| crystal | space group | system | functional | result |
|---|---|---|---|---|
| HfMnIr2Co2Al2 | P-4m2 | Ga substituting for Al (8-fold site), 1 in 8 | PBEsol+DMFT | largest lasting moment of a d shell in the paramagnet 3.481 μB; largest instantaneous moment of a d shell 3.659 μB |
| K2RuCl4Br2 | I4/mmm, #139 | - | PBEsol+DMFT | largest lasting moment of a d shell in the paramagnet 1.751 μB; largest instantaneous moment of a d shell 2.137 μB |
| MnCoO4 | C2/m | sheet, 2 layers | PBEsol+DMFT | largest lasting moment of a d shell in the paramagnet 2.911 μB; largest instantaneous moment of a d shell 3.133 μB |
| ScCoPtGa | F-43m, #216 | - | PBEsol+DMFT | largest lasting moment of a d shell in the paramagnet 0.835 μB; largest instantaneous moment of a d shell 1.546 μB; mass enhancement of the quasiparticles 2.672 |